DFT results

Formula & Case & Functional & Remark & Core-level Zn 2p3/2 binding-energy shift (relative to the substrate's own line) [eV] \\
\hline
hydroxylated wurtzite ZnO(0001) surface with 5.6 OH per nm² in bridge sites & surface Zn atom (bonded to 3 O, and to O of the adsorbate; 1.2 Å below the adsorbate-free surface's top heavy atom) beside the adsorbed product of the step O-Sn(OMe)3* + H2O → O-Sn(OH)(OMe)2* + MeOH (earlier: Sn(OMe)4 monomer binds at O-H and loses OMe as MeOH), adsorbed at an areal density of 0.92/nm² & PBEsol ΔSCF on r2SCAN+rVV10 geometries & its lab check passed, but had no case like this; the slab has an unscreened polarization field; the slab's own field lowers the top's lines by roughly 0.2 eV against the substrate's; the product may have lower forms & 0.22 \\